Ti2V3Fe (space group R-3m) | MACE-MPA-0 (machine-learned potential) (remark: doubtful: it relaxed to a cell whose proportions differ from the given one's by over 8%) | formation energy from the elements: -0.1 eV per atom
RhPd, (11-20) film, about 10 Å thick | N12 | density of states within about 0.2 eV of the Fermi energy: 1.852 states/eV per atom